DFT results

Within HSE06-D3(BJ)//r2SCAN+rVV10, the etch step (*Si)GeH2Cl → *SiH + GeHCl(g) (GeHCl leaving) on Si(111), with one H on each top Si atom (1.15 nm² cell) (remark: its k-points omit Γ, so the gap may be too wide) is found to have a calculated E_g of the thin slab before reaction, surface states included of 1.85 eV, a vacuum-referenced highest occupied eigenvalue of the slab prior to the step of -5.58 eV, a lowest unoccupied level of the slab relative to the vacuum level before reaction of -3.73 eV, a calculated gap between the highest occupied and lowest unoccupied levels of the thin slab, surface states included, after the step and loss of any gaseous product of 1.85 eV, a slab HOMO energy vs. vacuum after reaction, with any gas-phase product removed of -5.27 eV and a vacuum-aligned lowest unoccupied level of the product slab, free of gaseous products of -3.42 eV.